V₂WO₈ (Cm, #8) by r2SCAN meta-GGA → magnetic moment per atom 0.0 μB/atom
CsPa2As3 (P-3m1) by GGA-PBE → magnetic moment per atom 0.0 μB/atom
Cs₄Sn₂(O₂)F₁₀ (C2/m, #12) by r²SCAN+rVV10 → magnetic moment per atom 0.0 μB/atom
orthorhombic MgGeN2 (Pna21) by r2SCAN meta-GGA → magnetic moment per atom 0.0 μB/atom
AgCd (Pm-3m) by r2SCAN meta-GGA → magnetic moment per atom 0.0 μB/atom
BaGa₂SiTe₆ (I222, #23) by r²SCAN+rVV10 → magnetic moment per atom 0.0 μB/atom
pyrochlore Lu2Ge2O7 (Fd-3m) by r2SCAN meta-GGA → magnetic moment per atom 0.0 μB/atom
LaYNi₄ (F4̄3m, #216) by r²SCAN+rVV10 → magnetic moment per atom 0.0 μB/atom
Ge₂O₃Cl₂ (P321, #150) by r2SCAN meta-GGA → magnetic moment per atom 0.0 μB/atom
CaNi4Al2 (P42/mnm) by r2SCAN meta-GGA → magnetic moment per atom 0.0 μB/atom
Rb₂AgSbCl₆ (R3̄, #148) by r²SCAN+rVV10 → magnetic moment per atom 0.0 μB/atom
NaGaP2S6 (P312) by optB86b-vdW → magnetic moment per atom 0.0 μB/atom
RaSeS (P1̄, #2) by r²SCAN+rVV10 → magnetic moment per atom 0.0 μB/atom
CsPd3Te2 (R-3m) by r²SCAN+rVV10 (remark: the magnetic order is undecided) → magnetic moment per atom 0.0 μB/atom
PrSmThAl₄ (Imm2, #44) by r2SCAN meta-GGA (remark: 4f moments left out) → magnetic moment per atom 0.1 μB/atom
Mg3As2 (P-4m2) by r2SCAN meta-GGA → magnetic moment per atom 0.0 μB/atom
ZrSnGe (P4/nmm, #129) by r²SCAN+rVV10 → magnetic moment per atom 0.0 μB/atom
ThIrSi3 (I4mm) by r²SCAN+rVV10 → magnetic moment per atom 0.0 μB/atom
K₂CuVSe₄ (Fddd, #70) by r²SCAN+rVV10 → magnetic moment per atom 0.0 μB/atom
KZrSe2 (R-3m) by GGA-PBE → magnetic moment per atom 0.0 μB/atom
NiAs-type TiSe (P63/mmc) by GGA-PBE → magnetic moment per atom 0.0 μB/atom
SrAuBi (P6₃mc, #186) by r²SCAN+rVV10 → magnetic moment per atom 0.0 μB/atom
CuZn2AlTe4 (Pnma) by r²SCAN+rVV10 → magnetic moment per atom 0.0 μB/atom
LiBiTeO₆ (R3, #146) by optB86b-vdW → magnetic moment per atom 0.0 μB/atom